First-principles data

Formula & Case & Functional & Remark & Result \\
\hline
amorphous HfO2 surface with an OH density of 6.7 nm⁻² & reaction GeCl4 → GeCl3* + Cl*, 1.19 nm² periodic slab, gas held at 10 Pa & transition-state theory on HSE06-D3(BJ)//r2SCAN+rVV10 & r2SCAN+rVV10 missed its lab check on sticking probabilities; a higher saddle may lie on the way; a lower path may exist; one patch of a glass that a learned potential made; the product can fall back, so it assumes a further step that takes 1 s; with estimated vibrations & common logarithm of the net per-site reaction rate in s⁻¹ at 150 °C, competition from other reactions ignored 2.4; common logarithm of the net per-site reaction rate in s⁻¹ at 250 °C, competition from other reactions ignored 1.0; common logarithm of the net per-site reaction rate in s⁻¹ at 350 °C, competition from other reactions ignored -1.4; common logarithm of the net per-site reaction rate in s⁻¹ at 450 °C, competition from other reactions ignored -3.1 \\
pristine cubic TaN(100), distorted & reaction Ru(dmbd)(CO)3 → Ru(dmbd)(CO)2* + CO* (Ru(dmbd)(CO)3 = tricarbonyl(2,3-dimethylbutadiene)ruthenium), 1.54 nm² periodic slab, gas held at 10 Pa & transition-state theory on optB88-vdW//r2SCAN+rVV10 & r2SCAN+rVV10 missed its lab check on sticking probabilities; a lower path may exist; a structure isn't fully relaxed; an unconfirmed saddle; includes a rearrangement of the surface; its electronic state is in doubt; the adsorbed molecule has a nearly broken bond; the ideal slab's distortion is peculiar to this cell; the product can fall back, so it assumes a further step that takes 1 s; with estimated vibrations & common logarithm of the net per-site reaction rate in s⁻¹ at 150 °C, competition from other reactions ignored -3.6; common logarithm of the net per-site reaction rate in s⁻¹ at 250 °C, competition from other reactions ignored -2.8; common logarithm of the net per-site reaction rate in s⁻¹ at 350 °C, competition from other reactions ignored -2.2; common logarithm of the net per-site reaction rate in s⁻¹ at 450 °C, competition from other reactions ignored -1.8 \\
a-Al2O3/O-Ru(EtCp)* with 7.2 OH nm⁻², formed via O-H* + Ru(EtCp)(dmpd) → O-Ru(EtCp)* + Hdmpd & reaction Ru(EtCp)* + H2 → RuH(EtCp)* + H* (with that H on an atom that held the fragment), 1.11 nm² periodic slab, gas held at 10 Pa & transition-state theory on optB88-vdW//r2SCAN+rVV10 & not checked against measurements; a bond of the adsorbed molecule is much longer than in the gas; one patch of a glass that a learned potential made; the product can fall back, so it assumes a further step that takes 1 s; the slab has a lower form & common logarithm of the net per-site reaction rate in s⁻¹ at 150 °C, competition from other reactions ignored -15.6; common logarithm of the net per-site reaction rate in s⁻¹ at 250 °C, competition from other reactions ignored -14.7; common logarithm of the net per-site reaction rate in s⁻¹ at 350 °C, competition from other reactions ignored -14.0; common logarithm of the net per-site reaction rate in s⁻¹ at 450 °C, competition from other reactions ignored -13.6 \\
amorphous SiO2 surface with an OH density of 4.1 nm⁻² & reaction C2F3O2* + H2O → CF3COOH + OH* at a full inhibitor layer of CF3COOH (bound by CF3COOH + OH* → C2O2F3* + H2O; 3.4 per nm²), 1.45 nm² periodic slab, gas held at 10 Pa & transition-state theory on ωB97M-V//r2SCAN+rVV10 & r2SCAN+rVV10 missed its lab check on layers' densities and losses; an unconfirmed saddle; one patch of a glass that a learned potential made; the loss may only thin the layer; the slab has a lower form; with estimated vibrations & common logarithm of the net per-site reaction rate in s⁻¹ at 150 °C, competition from other reactions ignored -1.7; common logarithm of the net per-site reaction rate in s⁻¹ at 250 °C, competition from other reactions ignored -0.8; common logarithm of the net per-site reaction rate in s⁻¹ at 350 °C, competition from other reactions ignored -0.1; common logarithm of the net per-site reaction rate in s⁻¹ at 450 °C, competition from other reactions ignored 0.4 \\
clean TiN (100) facet & reaction Ru(tmm)(CO)3 → Ru(tmm)(CO)2* + CO* (Ru(tmm)(CO)3 = tricarbonyl(trimethylenemethane)ruthenium) at a full inhibitor layer of dichlorodimethylsilane (bound by SiMe2Cl2 → SiC2H6Cl* + Cl*; 1.7 per nm²), 1.78 nm² periodic slab, gas held at 10 Pa & transition-state theory on r2SCAN+rVV10 & not checked against measurements; a higher saddle may lie on the way; its electronic state is in doubt; no saddle was found; the product can fall back, so it assumes a further step that takes 1 s; the products lie above the transition state; with estimated vibrations & common logarithm of the net per-site reaction rate in s⁻¹ at 150 °C, competition from other reactions ignored -11.8; common logarithm of the net per-site reaction rate in s⁻¹ at 250 °C, competition from other reactions ignored -12.1; common logarithm of the net per-site reaction rate in s⁻¹ at 350 °C, competition from other reactions ignored -12.3 \\
bare Cu(111) & reaction [C6H12BO2]* + HfCl4 → Cl* + [C6H12BO2]HfCl3* at a full inhibitor layer of pinacolborane (bound by HBpin → BC6H12O2* + ½ H2; 2.7 per nm²), 1.48 nm² cell, gas at 10 Pa & transition-state theory on optB88-vdW//r2SCAN+rVV10 & not checked against measurements; from a constrained structure, not a true saddle; the product can fall back, so it assumes a further step that takes 1 s; the top may be a constrained point on the way into the layer; with estimated vibrations & common logarithm of the net per-site reaction rate in s⁻¹ at 150 °C, competition from other reactions ignored -20.2; common logarithm of the net per-site reaction rate in s⁻¹ at 250 °C, competition from other reactions ignored -18.8; common logarithm of the net per-site reaction rate in s⁻¹ at 350 °C, competition from other reactions ignored -17.9 \\
Ru(0001), with a quarter layer of O in hcp hollows (2×2) & reaction Ru(EtCp)2 → C14H17Ru* + H* (by C-H scission, on the surface's metal atoms; Ru(EtCp)2 = bis(ethylcyclopentadienyl)ruthenium) at a full inhibitor layer of aniline (bound by aniline → C6H6N* + ½ H2; 4.0 per nm²), less one molecule per cell,, 1.76 nm² cell, gas at 10 Pa & transition-state theory on rev-vdW-DF2//r2SCAN+rVV10 & not checked against measurements; assumes that the H is carried off; with estimated vibrations & common logarithm of the net per-site reaction rate in s⁻¹ at 150 °C, competition from other reactions ignored -5.1; common logarithm of the net per-site reaction rate in s⁻¹ at 250 °C, competition from other reactions ignored -4.2; common logarithm of the net per-site reaction rate in s⁻¹ at 350 °C, competition from other reactions ignored -3.6 \\
clean W(110) surface & reaction [C4H9S]* + Ru(tmm)(CO)3 → [C4H9S]Ru(tmm)(CO)2* + CO (Ru(tmm)(CO)3 = tricarbonyl(trimethylenemethane)ruthenium) at a full inhibitor layer of butanethiol (bound by BuSH → C4H9S* + ½ H2; 6.1 per nm²), 1.48 nm² periodic slab, gas held at 10 Pa & transition-state theory on rev-vdW-DF2//r2SCAN+rVV10 & not checked against measurements; from a constrained structure, not a true saddle; the final products' energy is unknown; with estimated vibrations & common logarithm of the net per-site reaction rate in s⁻¹ at 150 °C, competition from other reactions ignored -102.8; common logarithm of the net per-site reaction rate in s⁻¹ at 250 °C, competition from other reactions ignored -83.8; common logarithm of the net per-site reaction rate in s⁻¹ at 350 °C, competition from other reactions ignored -70.9 \\
a-MoO3 surface (4.1 OH nm⁻²) representing the native oxide of molybdenum & reaction O-[C4H12NSi]* + HfCl4 → O-HfCl3* + [C4H12NSi]Cl at a full inhibitor layer of bis(dimethylamino)dimethylsilane (bound by SiMe2(NMe2)2 + H* → SiC4H12N* + C2H7N; 2.0 per nm²), less one molecule per cell,, 1.46 nm² periodic slab, gas held at 10 Pa & transition-state theory on rev-vdW-DF2//r2SCAN+rVV10 & not checked against measurements; a surface atom is drawn up, over an unknown barrier; from a constrained structure, not a true saddle; one patch of a glass that a learned potential made; the reference layer relaxed to a lower form; with estimated vibrations & common logarithm of the net per-site reaction rate in s⁻¹ at 150 °C, competition from other reactions ignored -9.6; common logarithm of the net per-site reaction rate in s⁻¹ at 250 °C, competition from other reactions ignored -7.9; common logarithm of the net per-site reaction rate in s⁻¹ at 350 °C, competition from other reactions ignored -6.8 \\
β-Si3N4(0001) covered with Cl (6.0 nm⁻²) and NH (6.0 nm⁻²) & reaction Cl* + RuO4 → RuO4Cl* (bound by one of its O in the place of that Cl), 1.50 nm² periodic slab, gas held at 10 Pa & transition-state theory on r2SCAN+rVV10 & this method missed its lab check on sticking probabilities; a lower path may exist; the product can fall back, so it assumes a further step that takes 1 s & common logarithm of the net per-site reaction rate in s⁻¹ at 150 °C, competition from other reactions ignored -18.1; common logarithm of the net per-site reaction rate in s⁻¹ at 250 °C, competition from other reactions ignored -14.6; common logarithm of the net per-site reaction rate in s⁻¹ at 350 °C, competition from other reactions ignored -13.4; common logarithm of the net per-site reaction rate in s⁻¹ at 450 °C, competition from other reactions ignored -13.2 \\
clean Mo(110) surface & reaction [C7H5O2]* + MoO2Cl2 → Cl* + [C7H5O2]MoO2Cl* at a full inhibitor layer of benzoic acid (bound by PhCOOH → C7H5O2* + ½ H2; 2.0 per nm²), 1.54 nm² periodic slab, gas held at 10 Pa & transition-state theory on r2SCAN+rVV10 & not checked against measurements; a lower path may exist; from a constrained structure, not a true saddle; the product can fall back, so it assumes a further step that takes 1 s; the top may be a constrained point on the way into the layer; with estimated vibrations & common logarithm of the net per-site reaction rate in s⁻¹ at 250 °C, competition from other reactions ignored -13.2; common logarithm of the net per-site reaction rate in s⁻¹ at 400 °C, competition from other reactions ignored -10.3; common logarithm of the net per-site reaction rate in s⁻¹ at 550 °C, competition from other reactions ignored -8.5 \\
hydroxylated monoclinic ZrO2(-111) (4.5 bridging OH per nm²) bearing the product of O-H* + MoOCl4 → O-MoOCl3* + HCl & reaction MoOCl3* + H2 → MoHOCl2* + HCl, 1.33 nm² periodic slab, gas held at 10 Pa & transition-state theory on optB88-vdW//r2SCAN+rVV10 & not checked against measurements & common logarithm of the net per-site reaction rate in s⁻¹ at 150 °C, competition from other reactions ignored -12.1; common logarithm of the net per-site reaction rate in s⁻¹ at 250 °C, competition from other reactions ignored -9.3; common logarithm of the net per-site reaction rate in s⁻¹ at 350 °C, competition from other reactions ignored -7.4; common logarithm of the net per-site reaction rate in s⁻¹ at 450 °C, competition from other reactions ignored -6.0 \\
disordered RuO2 layer on Ru(0001), with 3.8 OH per nm² (a model of ruthenium's native oxide) & reaction Ru(EtCp)2 → C14H17Ru* + H* (by C-H scission, and then H2O leaves to the gas; Ru(EtCp)2 = bis(ethylcyclopentadienyl)ruthenium) at a full inhibitor layer of pyridine (bound by pyridine → pyridine*; 1.9 per nm²), less one molecule per cell,, 1.57 nm² cell, gas at 10 Pa & transition-state theory on rev-vdW-DF2//r2SCAN+rVV10 & not checked against measurements; a higher saddle may lie on the way; an unconfirmed saddle; its electronic state is in doubt; one patch of a glass that a learned potential made; with estimated vibrations & common logarithm of the net per-site reaction rate in s⁻¹ at 150 °C, competition from other reactions ignored -5.0; common logarithm of the net per-site reaction rate in s⁻¹ at 250 °C, competition from other reactions ignored -4.2; common logarithm of the net per-site reaction rate in s⁻¹ at 350 °C, competition from other reactions ignored -3.7 \\
hydroxylated wurtzite ZnO(0001), with 5.6 bridging OH per nm² & reaction O-H* + Hf(NMe2)4 → O-Hf(NMe2)3* + HNMe2 (Hf(NMe2)4 = tetrakis(dimethylamido)hafnium) at a full inhibitor layer of aniline (bound by aniline + OH* → C6H6N* + H2O; 4.9 per nm²), less one molecule per cell,, 1.44 nm² cell, gas at 10 Pa & transition-state theory on rev-vdW-DF2//r2SCAN+rVV10 & not checked against measurements; from a constrained structure, not a true saddle; its electronic state is in doubt; the final products' energy is unknown; the polar slab has an unscreened field; with estimated vibrations & common logarithm of the net per-site reaction rate in s⁻¹ at 150 °C, competition from other reactions ignored -47.9; common logarithm of the net per-site reaction rate in s⁻¹ at 250 °C, competition from other reactions ignored -40.2; common logarithm of the net per-site reaction rate in s⁻¹ at 350 °C, competition from other reactions ignored -35.0 \\